Calculated properties

[r²SCAN] monoclinic Y6IrSe5 (C2/m, #12): reflectance (λ = 450 nm) = 25 %, reflectance (λ = 550 nm) = 24 %, reflectance (λ = 633 nm) = 31 %, reflectance (λ = 650 nm) = 33 %
[r²SCAN+U shifted to the HSE06 gap] monoclinic Ce4FeO10 (P2/c, #13): refractive index at 589 nm for light polarized at 23° to a = 2.56, refractive index along the b axis at 589 nm = 2.76, 589 nm refractive index for polarization 16° off the c-axis = 2.86
[r²SCAN] RbNbF5 (C2/c): net magnetization = 0.1 μB/atom
[r²SCAN+rVV10] Sr3YSe4 (Cmmm): Sr 4d partial density of states at the Fermi level per eV per Sr atom = 0.28, Y 4d partial density of states at the Fermi level per eV per Y atom = 0.95, Se 4p partial density of states at the Fermi level per eV per Se atom = 0.036
[r²SCAN+rVV10] rhombohedral RbBaCl3 (R3c, #161): main component V_zz of the EFG tensor at Rb = 2.19 ×10²¹ V/m², quadrupole asymmetry parameter for rubidium = 0.00, size of the Rb NMR quadrupolar coupling C_Q = 7.06 MHz, highest nuclear quadrupole resonance frequency of rubidium = 3.53 MHz, main component V_zz of the EFG tensor at Ba = 3.27 ×10²¹ V/m², quadrupole asymmetry parameter for barium = 0.00
[r²SCAN] ScZrRuCu (P4mm): main component V_zz of the EFG tensor at Cu = 0.43 ×10²¹ V/m², quadrupole asymmetry parameter for copper = 0.00, size of the Cu NMR quadrupolar coupling C_Q = 2.29 MHz, highest nuclear quadrupole resonance frequency of copper = 1.14 MHz
[r²SCAN] B2 ScMg (Pm-3m): nearest-neighbour Sc–Mg distance = 3.12 Å
[r²SCAN] triclinic Ca3C3S (P1, #1): average Ca Bader charge = 1.47 e, average C Bader charge = -0.96 e, average S Bader charge = -1.52 e
[r²SCAN+U+rVV10] tetragonal Cs3W2NCl10 (I4/mmm, #139): magnitude of m_s(W) with SOC = 0.50 μB, magnitude of m_s(N) with SOC = 0.47 μB
[r²SCAN+U shifted to the HSE06 gap] brownmillerite-type Ca2FeGaO5: refractive index for 589 nm light polarised parallel to the a-axis = 2.02, refractive index along the b axis at 589 nm = 1.96, index of refraction along c at a wavelength of 589 nm = 2.04
[r²SCAN] tetragonal La2Ir4CuGe3 (P-4m2, #115): imaginary dielectric function ε_2 (interband only) at 0.5 eV = 43, imaginary dielectric function ε_2 (interband only) at 0.75 eV = 33, imaginary dielectric function ε_2 (interband only) at 1 eV = 29, imaginary dielectric function ε_2 (interband only) at 1.25 eV = 24, imaginary dielectric function ε_2 (interband only) at 1.5 eV = 28, imaginary dielectric function ε_2 (interband only) at 2 eV = 20
[r²SCAN] tetragonal V2Co9Al (P4/mmm, #123): n(V 3d) per atom summed over filled states = 3.9, V 3d-band center vs. E_F (occupied states) = -2.87 eV, n(Co 3d) per atom summed over filled states = 7.8, Co 3d-band center vs. E_F (occupied states) = -2.56 eV, n(Al 3p) per atom summed over filled states = 2.5, Al 3p-band center vs. E_F (occupied states) = -4.43 eV
[r²SCAN] tetragonal SrZn12 (I4/mmm, #139): imaginary dielectric function ε_2 (interband only) at 0.5 eV = 103, imaginary dielectric function ε_2 (interband only) at 0.75 eV = 71, imaginary dielectric function ε_2 (interband only) at 1 eV = 54, imaginary dielectric function ε_2 (interband only) at 1.25 eV = 40, imaginary dielectric function ε_2 (interband only) at 1.5 eV = 43, imaginary dielectric function ε_2 (interband only) at 2 eV = 33
[r²SCAN] tetragonal Y2Ga9Al (P4/mmm, #123): E_form = -0.3 eV atom⁻¹
[r²SCAN] cubic TiV2W (F-43m, #216): real part of the relative permittivity at 633 nm = 1.6, imaginary dielectric function ε_2(633 nm) = 23
[r²SCAN+rVV10 shifted to the HSE06 gap] C16H18Br2N2Zn (P21/m): theoretical absorption onset energy minus bandgap = 0.38 eV, direct absorption onset at α = 10 μm⁻¹ = 3.18 eV, direct absorption coefficient at 589 nm = 0.00 per μm, ideal solar cell efficiency for a 0.5 μm thick absorber with direct absorption only = 4.6 %
[r²SCAN] monoclinic CsRbBeF4 (P21/m, #11): effective electron mass at 32° to the a* axis = 0.47 m_e, electron m* (∥ b) = 0.51 m_e, electron effective mass in a direction tilted 32 degrees from the c axis = 0.59 m_e
[r²SCAN] tetragonal Y2CuAu3 (P4mm, #99): imaginary dielectric function ε_2 (interband only) at 0.5 eV = 11, imaginary dielectric function ε_2 (interband only) at 0.75 eV = 9.5, imaginary dielectric function ε_2 (interband only) at 1 eV = 12, imaginary dielectric function ε_2 (interband only) at 1.25 eV = 14, imaginary dielectric function ε_2 (interband only) at 1.5 eV = 19, imaginary dielectric function ε_2 (interband only) at 2 eV = 20
[r²SCAN] Sc3Ir2Zn3 (P-62m): mean Bader atomic volume of scandium = 10.8 Å3, mean Bader atomic volume of iridium = 25.8 Å3, mean Bader atomic volume of zinc = 19.3 Å3
[r²SCAN+rVV10] cubic Ag3InTiSe4 (P-43m, #215): hull distance = 162 meV/atom, energy of cohesion = 3.59 eV atom⁻¹, ρ = 5.35 g/cm^3
[r²SCAN+rVV10] triclinic P2N7H12Br (P-1, #2): m_h* at 4° from [110] = 1.3 m_e, m_h* at 9° from [1−10] = 3.5 m_e
[r²SCAN] monoclinic Yb2Pd3Ga9 (C2/c, #15): n(Yb 5d) per atom summed over filled states = 2.2, Yb 5d-band center vs. E_F (occupied states) = -3.70 eV, n(Yb 4f) per atom summed over filled states = 13.7, Yb 4f-band center vs. E_F (occupied states) = -0.36 eV, n(Pd 4d) per atom summed over filled states = 9.2, Pd 4d-band center vs. E_F (occupied states) = -4.11 eV
[r²SCAN+rVV10] tetragonal Sn2SbSe (P4/mmm, #123), antimony-121 Mössbauer spectra: isomer shift (IS) at the Sb site relative to InSb = -1.02 mm/s, Sb quadrupole coupling constant = 0.69 mm/s
[r²SCAN+rVV10] CsGdS4 (P4/nbm): hull distance = 6 meV/atom, energy of cohesion = 4.35 eV atom⁻¹, ρ = 4.52 g/cm^3